Computed values

PBE0-D3(BJ) on r²SCAN+rVV10 geometries run on non-crystalline Nb2O5, reaction Nb-O + HCl → Nb-Cl + H-O of one molecule with one Nb-O bond, scission of a representative 1.9 Å bond, with 6 O around the attacked niobium and 3 Nb around the leaving oxygen, whose other bonds lie 106° and 131° from it (remark: a learned potential made the glass; the molecule falls apart with no barrier; the attacked bond doesn't fully break) finished: theoretical gap of the cell at Γ (in the product) = 4.94 eV
r²SCAN+rVV10 run on non-crystalline InGaZnO4, reaction In-O + H2 → In-H + H-O of one molecule with one In-O bond, attack at the In of one InO6 unit, on a typical 2.19 Å bond whose leaving O is shared by 4 In at 108°, 112° and 139° to it (remark: a learned potential made the glass; reducing the cations instead may be far more favourable) finished: theoretical gap of the cell at Γ (at the transition state) = 1.64 eV, theoretical gap of the cell at Γ (in the product) = 1.66 eV